DFT results

compound, space group, system, method, remark, formation energy [eV]
SnPtS3Se, Ima2, "neutral S-on-Pt antisite, 24-atom cell, from the pure elements", r²SCAN, -, 3.2
WVSe4, P-6m2, "neutral W vacancy, 24-atom cell, from the pure elements", PBE+D3(BJ), -, 4.8
Sb2SSeI2, Pmn21, "neutral Sb vacancy (5-fold site), 24-atom cell, from the pure elements", LDA, doubtful: it includes the strain energy of another functional's geometry, 2.7
CsLaZnTe3 (cesium lanthanum zinc telluride), Cmcm, "neutral vacancy on the lanthanum sublattice, 36-atom supercell, referenced to the pure elements", PBE, -, 6.7
orthorhombic LiGaS2, -, "neutral lithium-on-sulfur antisite (site 1 of 2), 32-atom supercell, referenced to the pure elements", SevenNet-0 (machine-learned potential), -, 1.3
LiF2H, R-3m, "neutral vacancy on the fluorine sublattice, -2% biaxial strain in the (0001) plane of the ordered structure, 32-atom supercell, referenced to the pure elements", SevenNet-0+D3(BJ) (machine-learned potential), -, 6.1
Hf2SSe2Te, P3m1, "neutral Hf interstitial, 24-atom cell, from the pure elements", LDA, doubtful: it includes the strain energy of another functional's geometry, -1.5
In2AlAs2Sb, Imm2, "neutral arsenic-on-antimony antisite, 30-atom supercell, referenced to the pure elements", LDA, doubtful: it includes the strain energy of another functional's geometry, -0.3